First-principles data

With r2SCAN meta-GGA, we obtain for SiO2 (P3121) (α-quartz structure, in tension along [2-1-10], other stresses relaxed) an E_strain at tensile strain ε = 1% of 0.3 meV per atom, an E_strain at tensile strain ε = 2.5% of 1.9 meV per atom, an E_strain at tensile strain ε = 5% of 7.8 meV per atom, an E_strain at tensile strain ε = 7.5% of 18.6 meV per atom, an E_strain at tensile strain ε = 10% of 35.4 meV per atom and an E_strain at tensile strain ε = 12.5% of 58.7 meV per atom.
Calculations on ceric oxide (CeO₂) (Fm3̄m) (fluorite structure, (001)[110] shear, other stress components relaxed) with r2SCAN meta-GGA yield a stored elastic energy under 21% shear deformation of 92.5 meV per atom.